Calculated properties

Compound & Space group & Case & Method & Remark & Result \\
\hline
chromium hafnium arsenide CrHfAs$_2$ & P-3m1, #164 & ε$_{biax}$ = -1% in the (0001) plane & SCAN & - & DOS near E$_F$ (about ±0.4 eV) 0.394 states/eV per atom; largest local magnetic moment (spin contribution) 3.237 Bohr magnetons \\
ordered Ba$_2$Se$_{0.5}$S$_{2.5}$ & Cm, #8 & - & PBEsol & doubtful & directionally averaged hole effective mass (harmonic mean) 0.607 m_e \\